Computed values

With r2SCAN, we obtain for the Cl interstitial (Cl$_\text{i}$) in cubic V in Im$\bar{3}$m (preferred site, Cl with 6 V nearest neighbors, HCl as Cl source and H$_2$ as by-product) (remark: not checked against measurements; run without spin, though r2SCAN would give the crystal moments) a solution energy E$_{sol}$ excluding zero-point energy of 1.71 eV and a dissolution energy including zero-point vibrational energy of 1.73 eV.

With PBEsol on rescaled r2SCAN geometries, we obtain for the bound vacancy–phosphorus pair in cubic Pt in Fm$\bar{3}$m (P neighboring 8 Pt, incl. vacancy formation, μ_P from PH$_3$ with H$_2$ as product) (remark: not checked against measurements; run without spin, though r2SCAN would give the crystal moments) a solution energy E$_{sol}$ excluding zero-point energy of -0.11 eV and a ZPE-corrected solution energy (ZPE from r2SCAN) of -0.31 eV.

With optB86b-vdW on r2SCAN geometries, we obtain for Rh on Al's site in Ni2Al3 in P-3m1 (the lowest of the inequivalent sites, rich limits set by the pure elements or spontaneous vacancies, ignoring other compounds) (remark: not checked against measurements) a dissolution energy of Rh from bulk Rh (Ni-rich) of 0.14 eV and a dissolution energy of Rh from bulk Rh (Al-rich) of 1.17 eV.

Calculations on Ga on Ru's site in RuSi in Pm-3m (rich limits set by the pure elements or spontaneous vacancies, ignoring other compounds) with RPBE on r2SCAN geometries (remark: not checked against measurements; may not be converged with the cell's size) yield a dissolution energy of Ga from bulk Ga (Ru-rich) of 3.08 eV and a dissolution energy of Ga from bulk Ga (Si-rich) of 2.61 eV.

With optB86b-vdW on r2SCAN geometries, we obtain for Be on Ta's site in Ta5N6 in P63/mcm (the lowest of the inequivalent sites) (remark: not checked against measurements) a defect formation energy of dissolved Be, chemical potentials fixed by bulk Be and bulk Ta of 0.19 eV.

With RPBE on r2SCAN geometries, we obtain for Mg on Au's site in AuAl2 in Fm-3m (remark: not checked against measurements) a defect formation energy of dissolved Mg, chemical potentials fixed by bulk Mg and bulk Au of 2.91 eV.

With PBEsol on r2SCAN geometries, we obtain for the Zn interstitial (Zn$_\text{i}$) in hexagonal MoP in P$\bar{6}$m2 (remark: not checked against measurements) a heat of solution of Zn from bulk zinc of 4.55 eV.

Calculations on an extra Tl atom in porous organosilicate glass (SiCOH) with two methyl groups to three Si (charge +1, Fermi level at mid-gap, mean over cells' lowest sites) with r2SCAN+rVV10 on r2SCAN geometries (remark: not checked against measurements; the glass is a bond-switching model) yield an insertion energy relative to bulk Tl of 0.41 eV and a dissolution energy with respect to a free Tl atom of -1.95 eV.

Calculations on the Cd interstitial (Cd$_\text{i}$) in orthorhombic IrSi in Pnma with r2SCAN (remark: not checked against measurements; it pushes an atom of Ir off its site) yield a heat of solution of Cd from bulk cadmium of 3.51 eV.

Calculations on a substitutional Sb impurity at the Ti site (Sb$_\text{Ti}$) in orthorhombic TiSi$_2$ in Fddd with r2SCAN (remark: not checked against measurements) yield a defect formation energy of dissolved Sb, chemical potentials fixed by bulk Sb and bulk Ti of 5.62 eV.

Calculations on Os on Mo's site in MoSi2 in I4/mmm (rich limits set by the pure elements or spontaneous vacancies, ignoring other compounds) with optB86b-vdW on r2SCAN geometries (remark: not checked against measurements; may not be converged with the cell's size) yield a dissolution energy of Os from bulk Os (Mo-rich) of 0.87 eV and a dissolution energy of Os from bulk Os (Si-rich) of -0.51 eV.

Calculations on an Ru atom inserted into amorphous ZrSiO$_4$ (q = +3, E$_F$ = E$_g$/2 above the VBM, average of the lowest-energy sites of all cells) with HSE06 on r2SCAN geometries (remark: not checked against measurements; a learned potential made the glass) yield a dissolution energy with respect to a free Ru atom of -2.98 eV.

With r2SCAN on r2SCAN+rVV10 geometries, we obtain for one H2 molecule in Y$_2$Si$_2$O$_7$ glass (guest in the most stable position of one cell, its centre 2.49 Å from the nearest atom of the empty glass, nearest guest–host pair H–O at 2.18 Å) (remark: not checked against measurements; a learned potential made the glass) an E$_{sol}$ (vs. free gas, < 0 if bound) of 0.03 eV.

With RPBE on rescaled r2SCAN geometries, we obtain for one Ar atom captured by the Ti monovacancy in cubic TiC in Fm$\bar{3}$m (V_Ti-trapped Ar, 5 Ti/9 C coordination, host C relaxed away from lattice sites, V_Ti formation counted, referenced to Ar(g) and pure Ti) (remark: not checked against measurements) a solution energy E$_{sol}$ excluding zero-point energy of 10.96 eV and a ZPE-corrected solution energy (ZPE from r2SCAN) of 11.01 eV.

Calculations on a substitutional Ga impurity at the O site (Ga$_\text{O}$) in tetragonal IrO$_2$ in P4$_2$/mnm with RPBE on r2SCAN geometries (remark: not checked against measurements) yield a solution energy of Ga relative to bulk Ga and O$_2$ of 3.77 eV.

With optB86b-vdW on r2SCAN geometries, we obtain for K on Mo's site in Mo3Si in Pm-3n (rich limits set by the pure elements or spontaneous vacancies, ignoring other compounds) (remark: not checked against measurements) a dissolution energy of K from bulk K (Mo-rich) of 6.09 eV and a dissolution energy of K from bulk K (Si-rich) of 5.68 eV.

With r2SCAN+rVV10, we obtain for one triplet O2 molecule in Ta$_2$O$_5$ glass (min.-energy site, 1 cell, d(center–nearest atom) = 2.51 Å in pristine glass, min. contact d(O···O) = 2.62 Å) (remark: not checked against measurements; a learned potential made the glass; the search can miss sites where the gas takes an electron or reacts) an E$_{sol}$ (vs. free gas, < 0 if bound) of -0.07 eV and a ZPE correction to the solution energy of 0.05 eV.

Calculations on H-free amorphous silicon oxycarbide (9% C) with one extra Rh atom (q = -1, E$_F$ = E$_g$/2 above the VBM, average of the lowest-energy sites of all cells) with r2SCAN+rVV10 on r2SCAN geometries (remark: not checked against measurements; the glass is a bond-switching model) yield an insertion energy relative to bulk Rh of 3.09 eV and a dissolution energy with respect to a free Rh atom of -2.70 eV.

With r2SCAN on r2SCAN+rVV10 geometries, we obtain for one Ar atom in amorphous Zr2Al2O7 (at one cell's lowest site, centred 2.23 Å from the nearest atom of the undisturbed glass, closest contact Ar to O 2.58 Å) (remark: not checked against measurements; a learned potential made the glass; bonds of the glass change) an E$_{sol}$ (vs. free gas, < 0 if bound) of 1.62 eV.

With r2SCAN, we obtain for an extra Hf atom in amorphous Ir45Ta55 (relaxed from the largest voids, mean over sites) (remark: not checked against measurements; a learned potential made the glass) an insertion energy relative to bulk Hf of 0.33 eV and a solution energy at the transition state of the lowest-barrier hop (bulk Hf reference) of 1.87 eV.

With r2SCAN, we obtain for an extra Mo atom in organosilicate glass (SiCOH) with CH$_2$ as a quarter of its bridges (charge state 0, averaged over the lowest-energy site in each cell) (remark: not checked against measurements; the glass is a bond-switching model) a dissolution energy with respect to a free Mo atom of -1.12 eV.

With PBEsol on r2SCAN geometries, we obtain for interstitial Ta in V2N in P-31m (remark: not checked against measurements; it pushes an atom of V off its site) a heat of solution of Ta from bulk tantalum of 5.62 eV.

With r2SCAN+rVV10 on r2SCAN geometries, we obtain for an Mo atom inserted into amorphous Al$_2$SiO$_5$ (q = +3, E$_F$ = E$_g$/2 above the VBM, average of the lowest-energy sites of all cells) (remark: not checked against measurements; a learned potential made the glass) an insertion energy relative to bulk Mo of 3.34 eV and a dissolution energy with respect to a free Mo atom of -2.65 eV.

Calculations on an extra iridium atom in organosilicate glass (SiCOH) in which every Si bears one methyl group (charge state 0, averaged over the lowest-energy site in each cell) with r2SCAN (remark: not checked against measurements; the glass is a bond-switching model) yield an insertion energy relative to bulk Ir of 3.93 eV and a dissolution energy with respect to a free Ir atom of -3.17 eV.

Calculations on a substitutional Co impurity at the Hf site (Co$_\text{Hf}$) in hexagonal HfB$_2$ in P6/mmm (element-rich limits at μ$_i$ = μ$_i$(pure element) or where a vacancy formation energy reaches zero, other compounds neglected) with r2SCAN (remark: not checked against measurements; may not be converged with the cell's size) yield a dissolution energy of Co from bulk Co (Hf-rich) of 4.46 eV and a dissolution energy of Co from bulk Co (B-rich) of 1.25 eV.

Calculations on a substitutional Ag impurity at the C site (Ag$_\text{C}$) in orthorhombic Mo$_2$C in Pbcn (element-rich limits at μ$_i$ = μ$_i$(pure element) or where a vacancy formation energy reaches zero, other compounds neglected) with optB86b-vdW on r2SCAN geometries (remark: not checked against measurements) yield a dissolution energy of Ag from bulk Ag (Mo-rich) of 6.71 eV and a dissolution energy of Ag from bulk Ag (C-rich) of 7.27 eV.

With RPBE on rescaled r2SCAN geometries, we obtain for C trapped at a vacancy of B in TiB2 in P6/mmm (C next to 3 B, including the vacancy's formation, C taken from diamond, removed B referred to the pure element) (remark: not checked against measurements) a solution energy E$_{sol}$ excluding zero-point energy of 1.43 eV.

Calculations on a substitutional Sb impurity at the Si site (Sb$_\text{Si}$) in cubic NiSi$_2$ in Fm$\bar{3}$m with RPBE on r2SCAN geometries (remark: not checked against measurements) yield a defect formation energy of dissolved Sb, chemical potentials fixed by bulk Sb and bulk Si of 1.74 eV.

With PBEsol on r2SCAN geometries, we obtain for a substitutional Zn impurity at the C site (Zn$_\text{C}$) in cubic ZrC in Fm$\bar{3}$m (element-rich limits at μ$_i$ = μ$_i$(pure element) or where a vacancy formation energy reaches zero, other compounds neglected) (remark: not checked against measurements) a dissolution energy of Zn from bulk Zn (Zr-rich) of 2.00 eV and a dissolution energy of Zn from bulk Zn (C-rich) of 2.96 eV.

Calculations on B trapped at a vacancy of C in Ta2C in P-3m1 (B next to 6 Ta, including the vacancy's formation, B taken from α-rhombohedral B, removed C referred to the pure element) with RPBE on rescaled r2SCAN geometries (remark: not checked against measurements) yield a solution energy E$_{sol}$ excluding zero-point energy of 0.61 eV.

Calculations on an extra Sn atom in phosphosilicate glass with one P to eight Si (charge +1, Fermi level at mid-gap, mean over cells' lowest sites) with PBEsol on r2SCAN geometries (remark: not checked against measurements; the glass is a bond-switching model) yield an insertion energy relative to bulk Sn of 2.07 eV and a dissolution energy with respect to a free Sn atom of -1.50 eV.

Calculations on a substitutional Fe impurity at the Nb site (Fe$_\text{Nb}$) in tetragonal NbAl$_3$ in I4/mmm (element-rich limits at μ$_i$ = μ$_i$(pure element) or where a vacancy formation energy reaches zero, other compounds neglected) with PBEsol on r2SCAN geometries (remark: not checked against measurements) yield a dissolution energy of Fe from bulk Fe (Nb-rich) of 1.46 eV and a dissolution energy of Fe from bulk Fe (Al-rich) of -0.24 eV.